## Sr4GeS5 (I4), at p = 1 GPa
r²SCAN results
volume: 26 Å³ per atom

## CuGa3P2Se2 (P-4m2)
PET-OMAD-S (machine-learned potential) results
c44: 48.10 GPa
Poisson's ratio from the Hill-averaged bulk and shear moduli: 0.289
isotropic aggregate V_P: 4.963 km/s
transverse acoustic velocity v_T in polycrystalline form: 2.703 km/s
Debye temperature derived from elastic moduli: 326.6 K

## AuSbS2 (Pnma)
r2SCAN+D3(BJ) results
E_f: -0.1 eV atom⁻¹

## BaLuPd2Ga2 (P-3m1)
r2SCAN+SOC results
volume: 23 Å³ per atom

## MgCd3SSe3 (R3m)
rev-vdW-DF2 results
CBM effective mass: 0.10 mₑ

## ScAsO3 (R3m)
GGA-PBEsol results
volume: 14 Å³ per atom

## AuSi (Immm)
GGA-PBEsol results
lowest ω_opt(Γ) (< 0 if imaginary): 36.48 cm^-1

## WNbS2Se2 (P3m1)
r²SCAN results
D(E) averaged from about 0.2 eV below to about 0.2 eV above E_F: 0.468 states/eV per atom

## ordered InP0.5As0.5 (P3m1), biaxial ε_∥ = -2.4%, (0001) plane
r2SCAN+D3(BJ) results
calculated E_g: 0.5 eV

## Ta3Pd2 (I4/mmm), biaxial ε_∥ = -1%, (001) plane
HSE results
D(E) averaged from about 0.2 eV below to about 0.2 eV above E_F: 0.499 states/eV per atom
mean biaxial stress (tension positive): -2.953 GPa

## magnesium metavanadate (MgV2O6) (C2/m)
SCAN0 results
calculated lowest direct band-gap energy E_dir: 5.273 eV

## InGa3AlP5 (R3m)
GGA-PBEsol results
K_0: 80 GPa